First-principles data

Fe5SiB2 [I4/mcm], (110) facet, terminated by a half-occupied layer of B, with Fe4B2 beneath by r²SCAN => work function 4.78 eV
HfZr3O8 [P1], Nb on Zr's site, site 1a at 0.53 1.0 0.5 by r2SCAN with HSE06 band edges => emission width at 300 K (hole capture at charge 0) 0.60 eV
Sr2SnS5 [P21212], (100) facet, terminated by a half-occupied layer of Sr2S2, with S beneath by r²SCAN => outer atoms move out from slab middle (S) -0.02 Å, outer atoms move out from slab middle (Sr) -0.41 Å
ordered Hg0.75Zn0.25S [P-43m], S on the Zn site by HSE06 => transition level above valence band (+4/+2) 0.08 eV, transition level below conduction band (+4/+2) 0.97 eV, transition level above valence band (+2/+1) 0.29 eV, transition level below conduction band (+2/+1) 0.75 eV, transition level above valence band (+1/0) 0.70 eV, transition level below conduction band (+1/0) 0.34 eV